the SrYAgSe3(010) surface in P21/m, No. 11 (8.2 Å slab) was studied in TASK, where its ionization potential (IP) equals 5.2 eV.